Computed values

| Crystal | Space group | Case | Method | Remark | Result |
|---|---|---|---|---|---|
| YbRh₂Ge₂ | No. 139 | (101) face, terminated by Rh over Ge and, on the other side, terminated by Yb over Rh | r2SCAN | - | avg. surface energy γ_s 1.67 J/m^2; mean direction-averaged surface stress (tensile positive) 0.7 N/m |
| Bi₂Ir₂O₇ pyrochlore | - | dilute Ge dopant | r2SCAN | it replaces Bi; with a chemical potential of -1.61 eV for the replaced atom | heat of solution ΔH_sol from the pure element -2.85 eV |
| Ge0.5Sn0.5Se | Pnma | random alloy | HSE06 | - | computed electronic band gap 1.2 eV |
| InAlTe₃ | No. 9 | tellurium antisite on the indium site (TeIn), growth conditions most conducive to defect formation | r²SCAN+rVV10 with HSE06 band edges | further charges may be stable | energy of formation for net charge +1 with the electron chemical potential at the VBM 0.86 eV; energy of formation for net charge 0 with the electron chemical potential at the VBM 1.15 eV; energy of formation for net charge -1 with the electron chemical potential at the VBM 1.78 eV; energy of formation for net charge -2 with the electron chemical potential at the VBM 3.13 eV; energy of formation for net charge -3 with the electron chemical potential at the VBM 4.54 eV |